Computed values

r²SCAN gives ordered InAs₀.₈P₀.₂ (Imm2) (remark: doubtful: the gap is so narrow that the bands may be inverted) a directionally averaged hole effective mass (harmonic mean) of 0.059 m_0.